1. interstitial O in amorphous In-Ga-Zn-O with an In:Ga:Zn atomic ratio of 10:1:1, mean over 3 sites with 3 In + 1 Zn around the defect's anion, Fermi level at the conduction band minimum, against ½O2: HSE06 hybrid DFT (remark: a learned potential made the glass; not checked against measurements, and a related check on crystals missed) charged-state formation energy (q = -2) -0.45 eV
2. SiOCH3 adsorbed on Si-terminated NbSi2(10-12): r2SCAN+rVV10//rev-vdW-DF2 (remark: the same calculation in rev-vdW-DF2 missed its lab check) ΔE$_{form}$ (ref. CH$_{4}$(g), H$_{2}$O(g), SiH$_{4}$(g), H$_{2}$(g)) -0.41 eV
3. adsorbed CCCH(O)O on Mo(321): r2SCAN+rVV10//rev-vdW-DF2 (remark: the same calculation in rev-vdW-DF2 missed its lab check) formation energy taking CH$_{4}$(g), H$_{2}$O(g) and H$_{2}$(g) as reference states 1.82 eV
4. atomic O adsorbed on Ir(111): RPBE//rev-vdW-DF2 (remark: the same calculation in rev-vdW-DF2 missed its lab check) formation energy ΔE$_{f}$ with respect to gaseous H$_{2}$O and H$_{2}$ 0.85 eV
5. near-interface oxygen vacancy in a-SiO$_{2}$/a-InGaZnO$_{4}$, structural model 2, with the Fermi level at the a-InGaZnO$_{4}$ VBM and O$_{2}$ molecules as reference state, 5.2 Å into a-InGaZnO$_{4}$ from interface 1, bonds to 1 gallium, 1 indium and 2 zinc: HISS (remark: one site in one model; not checked against measurements) ΔH$_{f}$ (q = 0) 3.91 eV
6. F on O's site in amorphous In-Ga oxide (In:Ga = 1:5), at an O site originally bonded to Ga at 1.83 Å, Ga at 1.95 Å, Ga at 1.95 Å, Fermi level at the conduction band minimum, against ½F2 and ½O2: r2SCAN meta-GGA (remark: a learned potential made the glass; not checked against measurements; one site in one model; in a larger cell the conduction band may take its electrons) charged-state formation energy (q = -1) 0.68 eV
7. adsorbed CH$_{3}$C(O)$_{2}$CHC(CH$_{3}$)O on Ru(10$\bar{1}$5): rev-vdW-DF2 (remark: this method missed its lab check) formation energy taking CH$_{4}$(g), H$_{2}$O(g) and H$_{2}$(g) as reference states 3.04 eV
8. adsorbed CH$_{3}$NC on Co(0001): rev-vdW-DF2 (remark: this method missed its lab check) formation energy taking CH$_{4}$(g), NH$_{3}$(g) and H$_{2}$(g) as reference states 2.37 eV
9. adsorbed CH$_{2}$N on Rh(111): optB88-vdW//rev-vdW-DF2 (remark: the same calculation in rev-vdW-DF2 missed its lab check) formation energy taking CH$_{4}$(g), NH$_{3}$(g) and H$_{2}$(g) as reference states 1.02 eV
10. SiClI adsorbed on Si-terminated ZrSi2(021) (axes c < a < b): optB88-vdW//rev-vdW-DF2 (remark: the same calculation in rev-vdW-DF2 missed its lab check) ΔE$_{form}$ (ref. HCl(g), SiH$_{4}$(g), HI(g), H$_{2}$(g)) -2.56 eV
11. (O$_{2}$)_i in a-InZnO (In:Zn = 1:3), mean of sites neighboring voids, ε$_{F}$ at the CBM, chemical potential set by O$_{2}$ gas: HSE06 (relaxed in HSE06) (remark: a learned potential made the glass; not checked against measurements, and a related check on crystals missed; without dispersion) charged-state formation energy (q = 0) 1.65 eV, charged-state formation energy (q = -1) 0.85 eV, charged-state formation energy (q = -2) 0.53 eV
12. a-Ga-Zn-O (Ga:Zn = 1:5) containing an O_i defect, peroxide configuration when the defect charge is 0, one O coordinated to Zn at 1.99 and 2.02 Å, the other to Zn at 2.05 and 2.12 Å, Fermi energy at the conduction band edge, relative to ½O$_{2}$: HISS (remark: a learned potential made the glass; not checked against measurements, and a related check on crystals missed; a single hole may be bound too weakly; one site in one model) charged-state formation energy (q = -1) -0.98 eV
13. adsorbed TiHCl$_{3}$ on Al-terminated Al$_{3}$Ti(110): optB88-vdW//rev-vdW-DF2 (remark: the same calculation in rev-vdW-DF2 missed its lab check) reaction energy of formation from solid titanium, gaseous HCl and gaseous H$_{2}$ -6.09 eV
14. O interstitial in low-density amorphous InGaZnO$_{4}$ (5.24 g/cm³), peroxide configuration when the defect charge is 0, one O coordinated to In at 2.15 and 2.43 Å, the other to In at 2.15 and 2.23 Å, Fermi energy at the conduction band edge, relative to ½O$_{2}$: r2SCAN meta-GGA (remark: a learned potential made the glass; not checked against measurements, and a related check on crystals missed; a single hole may be bound too weakly; one site in one model; includes a lasting rearrangement of the glass) charged-state formation energy (q = -1) -0.12 eV
15. AlH(CH3) adsorbed on Al-terminated θ-CuAl2(001) precovered with 2.2 hfac per nm², 1.83 nm² cell, hfac: hexafluoroacetylacetonate: RPBE//rev-vdW-DF2 (remark: the same calculation in rev-vdW-DF2 missed its lab check on clean surfaces; the layer rearranges into a lower form than its reference; the search may have missed a lower arrangement of the layer) E$_{f}$ relative to Al(s) and CH$_{4}$(g) 0.33 eV
16. nitrogen substituting for oxygen in amorphous indium gallium zinc oxide (In:Ga:Zn = 1:1:4), where the host O had bonds of 1.82 Å to Ga and 1.89 and 1.92 Å to Zn, Fermi level at the bottom of the conduction band, with respect to 1/2 N$_{2}$ and 1/2 O$_{2}$: HSE06 hybrid DFT (remark: a learned potential made the glass; not checked against measurements, and a related check on crystals missed; a single hole may be bound too weakly; one site in one model) charged-state formation energy (q = 0) 4.40 eV
17. Ga on Hf's site near the interface of amorphous HfO2 on amorphous InGaZn4O7, 0.7 Å into the amorphous HfO2 from interface 1, at a site bonded to 5 O, Fermi level at the VBM of amorphous InGaZn4O7, against α-Ga and hcp Hf: HISS (remark: one site in one model; a hybrid's energy for a metal is a doubtful reference; not checked against measurements) ΔH$_{f}$ (q = +1) 4.68 eV, ΔH$_{f}$ (q = 0) 6.78 eV, ΔH$_{f}$ (q = -1) 8.24 eV
18. CNC(CH3)NC(ads) on CoSi(100) with Co/Si termination: rev-vdW-DF2 (remark: this method missed its lab check) formation energy taking CH$_{4}$(g), NH$_{3}$(g) and H$_{2}$(g) as reference states 6.21 eV
19. adsorbed MoO(OH)Br$_{2}$ on Si-terminated Mo$_{3}$Si(110): r2SCAN+rVV10//rev-vdW-DF2 (remark: the same calculation in rev-vdW-DF2 missed its lab check) formation energy referenced to solid Mo and gas-phase HBr, H$_{2}$O and H$_{2}$ -4.19 eV
20. SiH2N(CH3)2 adsorbed on Si-terminated PtSi(011) (axes b < a < c): optB88-vdW//rev-vdW-DF2 (remark: the same calculation in rev-vdW-DF2 missed its lab check) ΔE$_{form}$ (ref. CH$_{4}$(g), NH$_{3}$(g), SiH$_{4}$(g), H$_{2}$(g)) -0.22 eV
21. O vacancy in the vicinity of the a-InGaZnO$_{4}$/a-HfO$_{2}$ interface, distance to interface 2 = 5.6 Å, in a-HfO$_{2}$, Hf coordination number 3, E$_{F}$ − E$_{VBM}$(a-InGaZnO$_{4}$) = 0, μ from the O$_{2}$ molecule: HSE06 hybrid DFT (remark: one site in one model; the defect moves or rebonds away from this site; a lower structure may be missing; not checked against measurements) ΔH$_{f}$ (q = +2) -3.40 eV
22. interstitial H atom close to the interface of HfO$_{2}$/SiO$_{2}$ with Si$_{0.75}$Ge$_{0.25}$(001) pseudomorphically strained to Si, 1.0 Å into the Si0.75Ge0.25 from interface 1, the upper (001) face of Si0.75Ge0.25 against SiO2, bonded to 2 Si at charge +1, bonded to 1 Si at charge -1, Fermi level at the VBM of Si0.75Ge0.25, against H2 molecules: HISS (remark: one site in one model; probably a metastable form; not checked against measurements) ΔH$_{f}$ (q = 0) 1.72 eV
23. defect of charge +2 consisting of holes self-trapped as a peroxide in non-crystalline Ga$_{2}$O$_{3}$, on atoms within a few Å of an O site at the top of the valence band, originally bonded to Ga at 1.76 Å, Ga at 1.83 Å, Fermi level at the conduction band minimum, against the perfect film: HISS (remark: a learned potential made the glass; not checked against measurements, and a related check on crystals missed; one site in one model) charged-state formation energy (q = +2) 5.28 eV
24. N on O's site in amorphous In-Ga-Zn oxide (In:Ga:Zn = 1:2:1), at an O site originally bonded to Ga at 1.82 Å, Ga at 1.90 Å, In at 2.20 Å, Fermi level at the conduction band minimum, against ½N2 and ½O2: HISS (remark: a learned potential made the glass; not checked against measurements, and a related check on crystals missed; a single hole may be bound too weakly; one site in one model) charged-state formation energy (q = 0) 4.85 eV